{"formula": "monoclinic Ti4Hf2CN3", "sg": "C2", "xc": "r²SCAN", "mean distance from N to its 6 nearest neighbours [Å]": 2.139, "mean distance from C to its 6 nearest neighbours [Å]": 2.144}
{"formula": "In2Sc3P4N", "sg": "Cm", "xc": "r²SCAN", "mean distance from N to its 6 nearest neighbours [Å]": 2.533, "mean distance from P to its 6 nearest neighbours [Å]": 2.731}